First-principles data

1. cubic CuInSn in F-43m, (110) surface, 13.4 Å slab: GAM (remark: doubtful: it includes the strain energy of another functional's geometry) E_surf 0.4 J m⁻²
2. orthorhombic Ca2AgN in Cmcm, (110) surface, 10.4 Å slab: HSE06 (remark: doubtful: it includes the strain energy of another functional's geometry) E_surf 1.1 J m⁻²
3. orthorhombic MgPb2SSe2 in Imm2, (010) surface, 11.8 Å slab: PBEsol E_surf 0.2 J m⁻²
4. orthorhombic BaZnOS in Pca2_1, (100) surface, 12.5 Å slab: SevenNet-l3i5 (machine-learned potential) E_surf 0.3 J m⁻²